First-principles data

When cubic K2PtBr6 [Fm-3m, cubic] is calculated with r²SCAN+rVV10, the Vzz(K) is 0.00 ×10²¹ V/m², the Vzz(Pt) is 0.00 ×10²¹ V/m², the Vzz(Br) is 55.2 ×10²¹ V/m², the η of the EFG at Br is 0.00, the modulus of the bromine nuclear quadrupole coupling e²Qq/h is 412 MHz and the highest nuclear quadrupole resonance frequency of bromine is 206 MHz.
We ran r²SCAN+rVV10 on Ba2CuZrS5 (barium copper zirconium sulfide) [Cmc21, orthorhombic] and found that its Vzz(Cu) is -4.17 ×10²¹ V/m², its η of the EFG at Cu is 0.42, its modulus of the copper nuclear quadrupole coupling e²Qq/h is 22.2 MHz, its highest nuclear quadrupole resonance frequency of copper is 11.4 MHz, its Vzz(Zr) is -5.79 ×10²¹ V/m² and its η of the EFG at Zr is 0.56.
We ran r²SCAN+rVV10 on Br4 Cs2 F2 Th1 [C2/m, monoclinic] and found that its Vzz(Cs) is 4.57 ×10²¹ V/m², its η of the EFG at Cs is 0.57, its modulus of the cesium nuclear quadrupole coupling e²Qq/h is 0.379 MHz, its highest nuclear quadrupole resonance frequency of cesium is 0.078 MHz, its Vzz(Th) is -53.6 ×10²¹ V/m² and its η of the EFG at Th is 0.14.
We ran DFT (r2SCAN) on Hf2AuC (hafnium gold carbide) [Cmcm, orthorhombic] and found that its Vzz(C) is 0.51 ×10²¹ V/m² and its η of the EFG at C is 0.26.
When KCuPaS3 (potassium copper protactinium sulfide) [Cmcm, orthorhombic] is calculated with DFT (r2SCAN), the Vzz(K) is -0.52 ×10²¹ V/m², the η of the EFG at K is 0.20, the modulus of the potassium nuclear quadrupole coupling e²Qq/h is 0.759 MHz, the highest nuclear quadrupole resonance frequency of potassium is 0.382 MHz, the Vzz(Cu) is -0.79 ×10²¹ V/m² and the η of the EFG at Cu is 0.40.
We ran DFT (r2SCAN) on SrNiIrSi2 (strontium nickel iridium silicide) [I-4m2, tetragonal] and found that its Vzz(Sr) is -3.75 ×10²¹ V/m², its η of the EFG at Sr is 0.00, its modulus of the strontium nuclear quadrupole coupling e²Qq/h is 27.7 MHz, its highest nuclear quadrupole resonance frequency of strontium is 4.61 MHz, its Vzz(Ni) is -2.65 ×10²¹ V/m² and its η of the EFG at Ni is 0.00.
We ran DFT (r2SCAN) on Ti12RhGa3 [P4/mmm] and found that its Vzz(Rh) is -5.72 ×10²¹ V/m² and its η of the EFG at Rh is 0.00.
We ran r²SCAN+rVV10 on Sn3Te [P4/mmm] and found that its Vzz(Te) is -3.10 ×10²¹ V/m² and its η of the EFG at Te is 0.00.